First-principles data

We ran PET-OMat-S (machine-learned potential) on tetragonal Ta8Cd [I4/mmm] and found that its lowest zone-center optical phonon frequency (negative if imaginary) is 62.13 cm-1.
When orthorhombic CN [Pnnm] ((010) plane strained biaxially by -4.5%) is calculated with HSE06, the lowest zone-center optical phonon frequency (negative if imaginary) is 379.4 cm-1.
When orthorhombic ordered YP0.25Sb0.75 [Cmmm] (constrained to the Sc4PSb3 lattice) is calculated with r²SCAN, the lowest zone-center optical phonon frequency (negative if imaginary) is 79.28 cm-1.
When tetragonal ordered MgSn0.5Ge0.5As2 [I-4] (constrained to the Cd2SnGeAs4 lattice) is calculated with PET-MAD-S 1.6 (machine-learned potential), the lowest zone-center optical phonon frequency (negative if imaginary) is 76.86 cm-1.